CCSD(T)//ωB97X-D3(BJ) predicts that the gas-phase dissociative electron attachment e⁻ + Ir(MeCp) → Ir⁻ + MeCp (remark: not checked against measurements) has a reaction threshold energy from thermochemistry at 0 K of 1.35 eV.